DFT results

r2SCAN+rVV10 gives a surface Ni atom (bonded to 6 Al and 3 Ni, and to 2 N of the adsorbate; 0.1 Å below the adsorbate-free surface's top heavy atom) beside intact adsorbed N2O on clean NiAl(110) surface (adsorbate coverage of 1.08 per nm²) (remark: at best metastable, as a reacted form is lower) a distance from Ni to its nearest bonded Al neighbour of 2.35 Å, a longest Ni–Al bond length of 2.80 Å, a shortest Ni-Ni bond distance of 2.73 Å, a longest Ni-Ni bond distance of 2.83 Å, a minimum substrate–adsorbate bond length d(Ni–N) of 2.06 Å and a maximum Ni–N bond distance to the adsorbate of 2.11 Å.